- amorphous InGaZnO4 of low density (4.75 g/cm³), Ga atom (bonded to 4 O; 3.99 Å from the defect) at an O vacancy holding two H (charge +2; as one H on metal and a hydroxyl; the missing O was bonded to 1 Ga and 2 Zn; nearest metals Ga at 1.8 Å, Zn at 2.5 Å, Zn at 2.8 Å, In at 3.1 Å and Ga at 3.7 Å): r²SCAN (remark: not checked against measurements; a learned potential made the glass; without the cell's charged background, about 0.2 eV higher per unit of positive charge; with the core hole its sign may differ) initial-state gallium 1s core-electron binding energy minus its mean value in the film without defects 0.08 eV, Ga 1s binding energy shift without final-state effects, relative to the same atom in the absence of the defect 0.04 eV